Simulation summary

| Formula | Symmetry | Method | Remark | Energy relative to the composition-weighted average of CaO$_2$ and CaS$_2$ in their Immm forms [meV atom⁻¹] |
|---|---|---|---|---|
| CaSO | Imm2, #44 | r2SCAN | doubtful: the cell and its end members may not have kept one structure | -82.70 |
| Ca$_3$SO$_5$ | Imm2, #44 | MACE-MPA-0 (machine-learned potential) | doubtful: the cell and its end members may not have kept one structure | -20.86 |